Calculated properties

At the HSE06 level, the (101) facet of tetragonal MgZrN2 (space group I4_1/amd) (4.0 Å slab) (remark: doubtful) shows an electron affinity of 1.96 eV.
At the LDA+SOC level, substitutional ruthenium on the hafnium site (Ru_{Hf}) in 1T-HfS2 (space group P-3m1) (1-in-9 replacement) shows a calculated largest spacing between adjacent energy levels near the Fermi level of 0.760 eV and a calculated gap between the highest occupied and lowest unoccupied levels of 0.000 eV. Measurements on undoped HfS2 (P-3m1) find a band gap of 1.96 eV.